r2SCAN meta-GGA run on TiNd2O2Se3 (space group C222_1, no. 20) (remark: 4f moments left out) finished: magnetic moment = 0.00 μB/atom
HSE06 hybrid DFT run on CaIn2O4 (calcium indate) (space group Cm, no. 8) finished: magnetic moment = 0.00 μB/atom
r2SCAN meta-GGA run on Zr2ScN (space group P6_3/mmc, no. 194) finished: magnetic moment = 0.00 μB/atom
r2SCAN meta-GGA run on D022 titanium trialuminide (space group I4/mmm, no. 139) finished: magnetic moment = 0.00 μB/atom
r2SCAN+rVV10 run on MgRb2GeBr6 (space group Pc, no. 7) finished: magnetic moment = 0.00 μB/atom
r2SCAN+rVV10 run on PbInBaH (space group R3m, no. 160) finished: magnetic moment = 0.00 μB/atom
r2SCAN+rVV10 run on SnZnS3 (space group R3m, no. 160) finished: magnetic moment = 0.00 μB/atom
HSE06 hybrid DFT run on LiClO4 (lithium perchlorate) (space group Pnma, no. 62) finished: magnetic moment = 0.00 μB/atom
r2SCAN+rVV10 run on ScGe2AsI2 (space group P3m1, no. 156) finished: magnetic moment = 0.00 μB/atom
r2SCAN meta-GGA run on Sn3Tl2Sr (space group Cmmm, no. 65) finished: magnetic moment = 0.00 μB/atom
r2SCAN+rVV10 run on Ir2Y2C (space group Pmmm, no. 47) finished: magnetic moment = 0.00 μB/atom
r2SCAN meta-GGA run on Sn2SCl2 (space group Fdd2) finished: magnetic moment = 0.00 μB/atom
r2SCAN+D4 run on RhBiS (space group Pca2_1, no. 29) finished: magnetic moment = 0.00 μB/atom
r2SCAN meta-GGA run on Na3PO4 (space group P-43n) finished: magnetic moment = 0.00 μB/atom
r2SCAN meta-GGA run on Mg2TiO4 (magnesium orthotitanate) (space group R3m, no. 160) finished: magnetic moment = 0.00 μB/atom
r2SCAN+rVV10 run on NbLi2OCl4 (space group C2/m, no. 12) finished: magnetic moment = 0.00 μB/atom
r2SCAN+rVV10 run on MgPtI6 (space group P-31m) finished: magnetic moment = 0.00 μB/atom
r2SCAN+rVV10 run on CsAu (cesium auride) (space group Cmcm, no. 63) finished: magnetic moment = 0.00 μB/atom
r2SCAN+rVV10 run on Li2CuB (space group P-3m1) finished: magnetic moment = 0.00 μB/atom
r2SCAN+rVV10 run on ZnNa2Se2 (space group Ibam, no. 72) finished: magnetic moment = 0.00 μB/atom
r2SCAN+U run on AlNaCs2Br6 (space group Fm-3m, no. 225) finished: magnetic moment = 0.00 μB/atom
GGA-PBEsol run on VS (space group Pnma) finished: magnetic moment = 0.00 μB/atom
r2SCAN+rVV10 run on Sr3SnS4 (space group R3m) finished: magnetic moment = 0.00 μB/atom
r2SCAN+D4 run on 1T-hafnium disulfide (space group P-3m1, no. 164) finished: magnetic moment = 0.00 μB/atom